Simulation summary

O-covered Ir(111) (0.25 ML, fcc sites, 2×2), surface Ir atom (bonded to 9 Ir, and to C of the adsorbate; 1.1 Å below the adsorbate-free surface's top heavy atom; one of 2 alike) beside reacted InMe3 (split into CH3In (on Ir) and 2 × CH3 (on Ir)), at a coverage of 0.98/nm²
functional: r2SCAN ΔSCF on r2SCAN+rVV10 geometries
remark: its lab check passed, but had no case like this; other products may be lower
BE(Ir 4f7/2) relative to the Fermi edge with single-line experimental calibration: 60.37 eV
Ir 4f7/2 binding energy shift relative to the substrate peak: -0.44 eV
ΔBE_initial(Ir 4f7/2) vs. substrate peak: -0.56 eV
ΔBE_final(Ir 4f7/2) vs. substrate peak: 0.12 eV